At the DFT-r2SCAN level, the (10$\bar{1}$2) facet of titanium gallium antimonide (Ti$_{10}$Ga$_{3}$Sb$_{3}$) (space group P$\bar{6}$2m, hexagonal) shows a work function of 4.19 eV. At the DFT-r2SCAN level, the (111) facet of LaAu$_{3}$In$_{4}$ intermetallic (space group P4/mmm, tetragonal) shows a work function of 4.05 eV. According to DFT-r2SCAN, the (211) facet of B2 GaRu (space group Pm$\bar{3}$m, cubic) has a work function of 4.61 eV. At the DFT-r2SCAN level, the (0001) facet of ThSc$_{2}$ intermetallic (space group R$\bar{3}$m, rhombohedral) shows a work function of 3.62 eV. At the DFT-r2SCAN level, the (111) surface of Ta2Be (space group I4/mcm) shows a work function of 4.16 eV. According to DFT-r2SCAN, the (100) surface of Pm4Si3 (space group I-43d) has a work function of 2.18 eV. According to DFT-r2SCAN, the (130) surface of Zr3HgO (space group Cmcm) has a work function of 3.71 eV. According to DFT-r2SCAN, the (211) facet of barium copper sulfide (BaCu$_{4}$S$_{4}$) (space group I4/m, tetragonal) has a work function of 4.62 eV. At the DFT-PBEsol level, the (211) facet of FeB-type ThSi shows a work function of 3.27 eV. At the DFT-r2SCAN level, the (110) facet of SrAu$_{2}$Cd$_{5}$ intermetallic (space group Immm, orthorhombic) shows a work function of 3.14 eV. According to DFT-r2SCAN, the (103) surface of SrPd2As2 (space group I4/mmm) has a work function of 3.76 eV. According to DFT-r2SCAN, the (0001) facet of Mg$_{4}$Rh$_{3}$Au intermetallic (space group R$\bar{3}$m, rhombohedral) has a work function of 4.13 eV.